Simulation summary

lutetium cobalt phosphide LuCo3P2 (Pmmn) | DFT-r2SCAN | mean Bader charge (Lu) 1.69 e | mean Bader charge (Co) -0.01 e | mean Bader charge (P) -0.83 e
FeCr2Ti3(PO4)6 (P1) | r2SCAN+U shifted to the HSE06 gap | refractive index at 589 nm (at 47° from b) 1.84 | refractive index at 589 nm (nearly perpendicular to the bc plane) 1.89 | refractive index at 589 nm (at 18° from c) 1.91
intermetallic Hf4PdPt3 (Pm) | DFT-r2SCAN | elastic constant (C44) 100 GPa | elastic constant (C55) 35.5 GPa | elastic constant (C66) 89.7 GPa | elastic constant (C15) 37.0 GPa | elastic constant (C25) -5.2 GPa | elastic constant (C35) -11.1 GPa
Ba3NiSb2O9 (P63/mmc) | r2SCAN+U | quadrupole coupling size (Sb) 18.2 MHz | highest NQR line (Sb) 5.44 MHz
Pt6BBi2 (C2/m) | DFT-r2SCAN | field gradient Vzz (B) -0.78 ×10²¹ V/m² | field gradient's asymmetry (B) 0.05 | quadrupole coupling size (B) 0.769 MHz | highest NQR line (B) 0.385 MHz | field gradient Vzz (Bi) 10.1 ×10²¹ V/m² | field gradient's asymmetry (Bi) 0.68
intermetallic Eu3Ni4Ga4 (I-43m) | DFT-r2SCAN | colour CIELAB (L*) 76 | colour CIELAB (a*) -4 | colour CIELAB (b*) 5 | colour CIELAB (C*) 6
magnesium iron chromium oxide MgFeCrO4 (P4122) | r2SCAN+U | mean electron effective mass 32.00 m_e
Pd6Cu2Zn (C2/m) | DFT-r2SCAN | unscreened plasma energy of free electrons 4.19 eV | least unscreened plasma energy over polarisations 3.75 eV | plasmonic quality −ε1/ε2 at 633 nm 0.61 | sunlight absorbed by an opaque piece 31 % | daylight through a 10 nm film 24 % | width of hyperbolic range 0.00 eV
copper arsenide Cu5As (P-62m) | DFT-r2SCAN | electrons per atom (filled shells, Cu 3d) 9.8 | band centre from the Fermi level (filled shells, Cu 3d) -3.10 eV | electrons per atom (filled shells, As 4s) 1.8 | band centre from the Fermi level (filled shells, As 4s) -11.53 eV | electrons per atom (filled shells, As 4p) 4.1 | band centre from the Fermi level (filled shells, As 4p) -4.82 eV
lithium calcium bismuth fluoride LiCaBiF6 (P-31c) | DFT-r2SCAN | mean Bader basin volume (Li) 3.0 Å³ | mean Bader basin volume (Ca) 11.6 Å³ | mean Bader basin volume (Bi) 17.7 Å³ | mean Bader basin volume (F) 16.1 Å³
NaCl-type TbS | DFT-r2SCAN | shear modulus 48.0 GPa | Young's modulus 125 GPa | Poisson ratio 0.30 | density 7.47 g/cm³ | hydrostatic bulk modulus 104 GPa | universal anisotropy index 3.5; vs observed: density 7.56 g/cm³ (NaCl type)
Ni3Ir2 (R-3m), 193Ir Mössbauer spectrum | DFT-r2SCAN | isomer shift against Ir metal (Ir) 0.77 mm/s
HfZr5Ga3 (P63/mcm) | DFT-r2SCAN | formation energy -0.5 eV/atom
Hf4C2S (R-3m) | DFT-r2SCAN | states at the Fermi level per eV per atom of its element (Hf 5d) 0.37 | states at the Fermi level per eV per atom of its element (C 2p) 0.068 | states at the Fermi level per eV per atom of its element (S 3p) 0.031
Y8Ge3PS4 (R-3m) | DFT-r2SCAN | states at the Fermi level per eV per atom of its element (Y 4d) 0.24 | states at the Fermi level per eV per atom of its element (Ge 4s) 0.001 | states at the Fermi level per eV per atom of its element (Ge 4p) 0.14 | states at the Fermi level per eV per atom of its element (P 3p) 0.043 | states at the Fermi level per eV per atom of its element (S 3p) 0.040
Tm2H2BrCl3 (P3m1) | r2SCAN+rVV10 | nearest neighbours (Tm–H) 2.12 Å | nearest neighbours (Tm–Cl) 2.73 Å | nearest neighbours (H–Br) 2.84 Å
C14H18CdO12S2 (P-1) | r2SCAN+rVV10 | elastic constant (C44) 9.1 GPa | elastic constant (C55) 10.2 GPa | elastic constant (C66) 6.6 GPa | elastic constant (C14) -5.0 GPa | elastic constant (C15) 8.0 GPa | elastic constant (C16) -0.3 GPa
GdSbI6 (C2) | r2SCAN+rVV10 | volume 42 Å³/atom
Sc2Ag (Pnma) | DFT-r2SCAN | shear modulus 28.6 GPa | Young's modulus 76.2 GPa | Poisson ratio 0.33 | density 5.04 g/cm³ | hydrostatic bulk modulus 73.9 GPa | universal anisotropy index 0.94
intermetallic Ta3VRu2 (P4/mmm) | DFT-r2SCAN | volume 16 Å³/atom
SmSBr (Pmmn) | r2SCAN+rVV10 | formation energy -2.3 eV/atom
LiBi3O4Br2 (Amm2) | DFT-r2SCAN | electrons per atom (filled shells, Bi 6s) 1.7 | band centre from the valence band top (filled shells, Bi 6s) -8.30 eV | electrons per atom (filled shells, Bi 6p) 1.4 | band centre from the valence band top (filled shells, Bi 6p) -3.30 eV | electrons per atom (filled shells, O 2p) 5.0 | band centre from the valence band top (filled shells, O 2p) -2.47 eV
SrCaCuO2Br2 (I4mm) | r2SCAN+rVV10 | hole mass (in the ab plane) 0.39 m_e
RbPdVS4 (I4/mcm) | r2SCAN+rVV10 | mean Bader charge (Rb) 0.84 e | mean Bader charge (Pd) 0.33 e | mean Bader charge (V) 1.58 e | mean Bader charge (S) -0.69 e